Computed values

formula	case	functional	remark	parent bulk phase energy with the monoclinic (P21/c) bulk set to zero [meV per cation]
slab model of the tetragonal HfO2 (112) surface (P42/nmc, free-standing, 8 cation layers)	orientation given for a 3.6 × 3.6 × 5.2 Å bulk cell, 2×1 slab cell, adsorbate-free	one-shot HSE06 on r²SCAN+rVV10 orbitals and geometries	not checked against measurements	155.5
freestanding (001)-oriented antipolar Pbca ZrO2 thin film with a thickness of 4 cation layers	indexed with a = 10.1 Å, b = 5.3 Å, c = 5.1 Å, no adsorbates	r²SCAN on r²SCAN+rVV10 geometries	not checked against measurements	39.8